Calculated properties

Formula	Space group	Case	Theory	Result	experimental value
Cs2PtIClBr2	Pm	-	r2SCAN meta-GGA	bulk modulus B_0 9 GPa	-
VPd2Ag	P4/mmm	(110) surface, 3.9 Å film	PBEsol+SOC	magnetization M 0.52 Bohr magnetons per atom	-
monoclinic Ga2S3	Cc	Ge_{S} (site 1 of 3), 1 out of 24	r2SCAN meta-GGA	calculated largest E_g near the Fermi energy 1.120 eV	undoped Ga2S3 (Cc): band gap = 2.8 eV
IrCo2Al	P4/mmm	(110)-oriented surface, film thickness 3.7 Å	PBEsol+DMFT	calculated band-gap energy 0.00 eV	-